First-principles data

1. Sc2AlN3 in Immm: PBE energy of formation -1.57 eV/atom
2. In₂Ga₂AlP₅ in R3m: r2SCAN energy of formation -0.47 eV/atom
3. Ge2COS in Cc: LDA (remark: doubtful: it includes the strain energy of another functional's geometry) energy of formation -0.25 eV/atom
4. HfSiN₂O in Cc: PBE (remark: doubtful: it includes the strain energy of another functional's geometry) energy of formation -1.89 eV/atom
5. SrTaNb₂C₆ in Cm: rSCAN (remark: doubtful: it includes the strain energy of another functional's geometry) energy of formation 0.03 eV/atom
6. BiSbTe₃ in R3m: revPBE+D3(BJ) (remark: doubtful: it includes the strain energy of another functional's geometry) energy of formation -0.17 eV/atom
7. 3R-NbS₂ in R3m: SevenNet-0 (machine-learned potential) (remark: doubtful: it includes the strain energy of another functional's geometry) energy of formation -0.99 eV/atom; vs experiment: NbS2 (phase not stated): formation enthalpy = -356 kJ/mol (298.15 K)
8. Ga₄PAsSb₂ in Cm: PBEsol energy of formation -0.20 eV/atom
9. D03 Fe3Co in Fm-3m: PET-OMat-S (machine-learned potential) energy of formation -0.04 eV/atom
10. Ti₄TaSiGe₆ in P2: PBE (remark: doubtful: it includes the strain energy of another functional's geometry) energy of formation -0.34 eV/atom
11. Bi₃SbSe₂Te₄ in Cm: PET-OMAD-S+D3(BJ) (machine-learned potential) energy of formation -0.25 eV/atom
12. Al₂PSb in R3m: PBEsol energy of formation -0.26 eV/atom
13. Li₆Sb₂SeS₅ in P1: PET-OMat-S (machine-learned potential) energy of formation -0.92 eV/atom
14. FeB-type TiSi: PBE energy of formation -0.77 eV/atom; vs experiment: formation enthalpy = -39.2 kcal/mol, or -0.85 eV/atom (orthorhombic)
15. Os2P2NCl in Pc: PBE (remark: doubtful: it includes the strain energy of another functional's geometry) energy of formation 0.14 eV/atom
16. BiSbI₆ in R3: PBE+D3(BJ) energy of formation -0.73 eV/atom